Computed values

intermetallic ScAl [#221], S at an interstitial site, H₂S/H₂ atmosphere at 1 bar per gas, in the absence of compound formation by PBEsol on rescaled r²SCAN geometries (remark: not checked against measurements; beyond the dilute limit, so only a formal value) → log₁₀ solubility of S (S/host atomic ratio) at 100 °C 1.0, log₁₀ solubility of S (S/host atomic ratio) at 400 °C -0.6, log₁₀ solubility of S (S/host atomic ratio) at 800 °C -1.3
tungsten silicide WSi₂ [#139], S at an interstitial site, H₂S/H₂ atmosphere at 1 bar per gas, in the absence of compound formation by RPBE on rescaled r²SCAN geometries (remark: not checked against measurements) → log₁₀ solubility of S (S/host atomic ratio) at 100 °C -96.6, log₁₀ solubility of S (S/host atomic ratio) at 400 °C -54.8, log₁₀ solubility of S (S/host atomic ratio) at 800 °C -35.4